formula	symmetry	system	theory	remark	result
gas-phase dissociation Ni(OH)(dmamp) → Ni(dmamp) + OH	-	dmamp: 1-dimethylamino-2-methyl-2-propoxo	PBE0-D3(BJ)//ωB97X-D3(BJ)	not checked against measurements	BDE(0 K) 4.14 eV
dissociation of adsorbed WOCl4 into adsorbed WCl4 and O on H-covered, Si-terminated tetragonal WSi2(112) (7.2 H nm⁻²)	-	1.24 nm² cell	harmonic transition-state theory on rev-vdW-DF2	this method missed its lab check on clean surfaces' barriers; the layer rearranges into a higher form than its reference, and a lower one may exist; DFT didn't follow the whole path; may be too fast, as any rise to the separated fragments isn't counted	log₁₀ of the forward rate constant kf (s⁻¹) at 200 °C -2.8; log₁₀ of the forward rate constant kf (s⁻¹) at 300 °C 0.0; log₁₀ of the forward rate constant kf (s⁻¹) at 400 °C 2.0
balanced reaction MoF6(g) + 2 Al(CH3)3(g) ⟶ Mo(s) + 3 C2H6(g) + 2 AlF3(g)	-	-	optB88-vdW//rev-vdW-DF2	this method missed its lab check, putting depositions too far uphill	electronic energy of reaction -7.76 eV; ΔrG at 200 °C, pi = 1 bar for every gas -8.32 eV; ΔrG at 300 °C, pi = 1 bar for every gas -8.48 eV; ΔrG at 400 °C, pi = 1 bar for every gas -8.62 eV
Si vacancy with added 4 H near the interface of pseudomorphic Si0.75Ge0.25 on Si(001)	-	3.4 Å into the Si from interface 1	DFT (r2SCAN)	one site in one model; a nearby site is lower; a lower state of another sort isn't counted; not checked against measurements	energy required to remove 4 H as free atoms, with the charge staying at 0 12.26 eV; binding energy w.r.t. 4 gas-phase H atoms (positive when bound), Fermi level at the valence band edge of Si0.75Ge0.25 12.26 eV
indium zinc oxide (amorphous, 2 In per 1 Zn)	-	Zn atom (bonded to 4 O at 1.94 to 2.14 Å), defect-free, quenched sample 5	LAK on r2SCAN geometries	such values missed their lab check; a learned potential made the glass	electric quadrupole interaction constant C_Q(⁶⁷Zn) 32.6 MHz
reaction 3/2 [RhCl(CO)2]2(g) + 11/6 Si3H8(g) → Rh3Si4(s) + 3/2 SiCl2(g) + 6 CO(g) + 22/3 H2(g)	-	-	r2SCAN+rVV10//rev-vdW-DF2	this method missed its lab check, putting depositions too far uphill	electronic energy of reaction -0.66 eV
cleavage of the Cd–Te bond by HBr in water for the Cd(OH)(H2O)2-TeH cluster model of CdTe	-	3 further explicit waters, etchant at 1 mol/L, its parts already together, a path on which the metal first binds the new group	LC-ωPBE-D3(BJ)/SMD//B3LYP-D4	this method missed its lab check; a structure keeps a stray imaginary mode; includes the metal's uptake of water; the metal may hold too few waters	free energy of the pre-reaction complex with respect to the isolated reactants at 25 °C -68.9 kJ mol⁻¹; ΔG_TS1 relative to the sum of the isolated reactants (Cd–Br bond making, T = 25 °C) -55.6 kJ mol⁻¹; Gibbs free energy of the intermediate (bond intact, new non-water ligand on the metal) relative to the separated reactants at 25 °C -87.8 kJ mol⁻¹; G(TS2) − G(separated reactants), Cd–O forming, Cd–Te breaking, 25 °C -37.6 kJ mol⁻¹; Gibbs free energy change from the separated reactants to the product complex at 25 °C -45.7 kJ mol⁻¹
gallium aluminum antimonide (GaAlSb2)	P-4m2	Nb replacing Ga, an ordered alloy	hybrid DFT (HSE06)	-	dNN(Nb–Sb) at q = 0 2.73 Å; displacement of Nb from the lattice site in charge state 0 0.03 Å